First-principles data

We ran r2SCAN meta-GGA on the (0001) surface of Lu₂CoAl₃ [P6₃/mmc, No. 194] (outermost layer 3 Al, subsurface Lu) and found that its E_vac − E_F is 4.62 eV. We ran r2SCAN meta-GGA on the (10-11) surface of Sr2CaAg2Al7 [R-3m] (ending in Ca over Al) and found that its E_vac − E_F is 2.62 eV. When the (111) surface of eta-Ti₃NiAl₂N (outermost layer 3 Al, subsurface 3 Ti) is calculated with r2SCAN meta-GGA, the E_vac − E_F is 4.37 eV. When the (101) surface of CaIrIn₂Ga₂ [Pmma, No. 51] (outermost layer half a plane of Ga, subsurface Ca) is calculated with r2SCAN meta-GGA, the E_vac − E_F is 3.82 eV. We ran r2SCAN meta-GGA on the (110) surface of filled skutterudite SrRu₄Sb₁₂ (outermost layer half a plane of Sb, subsurface Ru₂Sb₂) and found that its E_vac − E_F is 4.65 eV. When the (100) surface of ZrAuIn [F-43m] (ending in half a plane of Au over ZrIn) is calculated with r2SCAN meta-GGA, the E_vac − E_F is 4.16 eV. When the (110) surface of RbMg4Mn6O15 [Im-3m] (ending in RbMg2O3 over 2 Mn) is calculated with r2SCAN meta-GGA, the E_vac − E_F is 2.72 eV. We ran r2SCAN meta-GGA on the (001) surface of Sc4RuPt3 [P4/mmm] (ending in Pt over Sc, Pt, Sc and Pt) and found that its E_vac − E_F is 4.92 eV. When the (100) surface of LaCu₇O₁₂ [Im3̄, No. 204] (outermost layer half a plane of O, subsurface LaCu₃O₄) is calculated with r2SCAN meta-GGA, the E_vac − E_F is 5.77 eV. When the (201̄) surface of Ba₂AgMoO₆ [C2/m, No. 12] (outermost layer Ag, subsurface BaO₂) is calculated with r2SCAN meta-GGA, the E_vac − E_F is 3.40 eV. When the (001) surface of PrRh2P2 [P4/nmm] (ending in half a plane of P over 2 Rh) is calculated with r2SCAN meta-GGA, the E_vac − E_F is 4.80 eV. When the (101) surface of VH₂ [I4/mmm, No. 139] (outermost layer H, subsurface V) is calculated with r2SCAN meta-GGA, the E_vac − E_F is 4.30 eV. When the (100) surface of Sc₅NiZn₄ [P4/mmm, No. 123] (outermost layer 5 Sc, subsurface NiZn₄) is calculated with r2SCAN meta-GGA, the E_vac − E_F is 3.29 eV. We ran r2SCAN meta-GGA on the (101) surface of Sr₅Ge₃ [I4/mcm, No. 140] (outermost layer half a plane of Sr, subsurface Sr and Ge) and found that its E_vac − E_F is 2.59 eV. We ran r2SCAN+rVV10 on the (10-11) surface of Hg5TeSe4 [P3m1] (ending in Te over Hg, Te and Hg) and found that its E_vac − E_F is 5.12 eV. Experiment gives Hf (P63/mmc) a work function of 3.53 eV (Richardson plot, bulk metal, thermionic emission). When the (101̄1) surface of hcp Hf [P6₃/mmc, No. 194] (outermost layer Hf, subsurface Hf) is calculated with r2SCAN meta-GGA, the E_vac − E_F is 3.94 eV. We ran r2SCAN meta-GGA on the (110) surface of Y4TaN5 [I4] (ending in Y over N) and found that its E_vac − E_F is 2.09 eV. When the (100) surface of MgNbRu₂ [P4/mmm, No. 123] (outermost layer MgNb, subsurface 2 Ru) is calculated with r2SCAN meta-GGA, the E_vac − E_F is 3.45 eV. We ran r2SCAN meta-GGA on the (100) surface of CaCu2Sn2 [C2/m] (ending in Sn over Cu) and found that its E_vac − E_F is 4.40 eV. We ran r2SCAN meta-GGA on the (100) surface of TbMgCo₄ [F4̄3m, No. 216] (outermost layer Mg, subsurface 2 Co) and found that its E_vac − E_F is 3.77 eV. We ran r2SCAN meta-GGA on the (010) surface of α-ZrSb₂ (outermost layer half a plane of Sb, subsurface Sb and Sb) and found that its E_vac − E_F is 4.61 eV. When the (0001) surface of MoNiP₈ [P3̄1c, No. 163] (outermost layer P, subsurface 3 P) is calculated with r2SCAN meta-GGA, the E_vac − E_F is 5.09 eV. We ran r2SCAN meta-GGA on the (001) surface of SrPdPt [Imma, No. 74] (outermost layer Sr, subsurface 2 Pt) and found that its E_vac − E_F is 2.32 eV. When the (101) surface of Ta₂W [I4/mmm, No. 139] (outermost layer Ta, subsurface W) is calculated with r2SCAN meta-GGA, the E_vac − E_F is 3.81 eV. When the (001) surface of Hf3AlN [Cmcm] (ending in HfAl over Hf) is calculated with r2SCAN meta-GGA, the E_vac − E_F is 3.93 eV. We ran r2SCAN meta-GGA on the (112̄0) surface of Ti₃Ni₄ [R3̄, No. 148] (outermost layer 2 Ni, subsurface Ti) and found that its E_vac − E_F is 4.44 eV. When the (001) surface of Y4GeSi3 [Pmm2] (ending in Y over Si and Ge) is calculated with r2SCAN meta-GGA, the E_vac − E_F is 2.33 eV. We ran r2SCAN meta-GGA on the (110) surface of LaAg₈Al₄ [I4/mmm, No. 139] (outermost layer 2 Al, subsurface 2 Ag) and found that its E_vac − E_F is 4.58 eV. We ran r2SCAN meta-GGA on the (110) surface of Y7In3N2 [Cmmm] (ending in half a plane of In over Y and YN) and found that its E_vac − E_F is 3.21 eV. When the (110) surface of Ag₂Te₂O₇ [Imma, No. 74] (outermost layer O, subsurface O and 2 O) is calculated with r2SCAN meta-GGA, the E_vac − E_F is 6.89 eV. As measured, Er (A3 (hcp), P63/mmc) has a work function of 3.12 eV (thermionic). We ran r2SCAN meta-GGA on the (0001) surface of hcp Er (outermost layer Er, subsurface Er) and found that its E_vac − E_F is 3.67 eV. We ran r2SCAN meta-GGA on the (101) surface of CePdGa3 [Cmcm] (ending in Ga over CePdGa) and found that its E_vac − E_F is 4.10 eV.